Calculated properties

Compound; Symmetry; Functional; Remark; Result
In2Zn4YLaMg2; C222, No. 21; HSE; -; calculated bandgap 0.00 eV
Si6GeC5; P31m, No. 157; RPA@r2SCAN; -; excess enthalpy over a mechanical mixture of P63mc SiC and P63mc SiGe 218.0 meV atom⁻¹
HgCd2ZnS3Se; Pm, No. 6; DFT-LDA; doubtful: it includes the strain energy of another functional's geometry; ΔH_f -0.56 eV per atom
Mo3As; Pm-3n, No. 223; GGA-PBEsol; -; room-temperature resistivity 22.7 micro-ohm cm